First-principles data

1. ThNd (R-3m): r²SCAN phonon-limited resistivity along the most conductive direction at 300 K 47.26 μΩ cm
2. GaNb4S8 (F-43m): r²SCAN avg. imaginary dielectric constant from band-to-band transitions (800–2500 nm) 4.28, average 700–1350 nm optical absorption per particle volume for a small spherical nanoparticle in water 3.6 μm² per μm³, average 400–700 nm optical absorption per particle volume for a small spherical nanoparticle in water 8.1 μm² per μm³